[rVV10] TlGaSSe, As substitutional on S in a sheet, with 11.1% arsenic: calculated widest gap near the Fermi level = 0.502 eV, calculated gap between filled and empty levels = 0.000 eV